the reaction N2H4* → NH2NH* + H* on Ru(10-15) precovered with 5.9 C2H5 per nm², 1.35 nm² cell
functional: optB88-vdW//rev-vdW-DF2
remark: the same calculation in rev-vdW-DF2 missed its lab check on clean surfaces' barriers; the layer has a lower arrangement that the search missed; the barrier may be too high, as the path starts above the reactants' lowest state; the search may have missed a lower arrangement of the layer; any barrier to entering the layer is left out
transition-state energy relative to the gas-phase reactant: -0.06 eV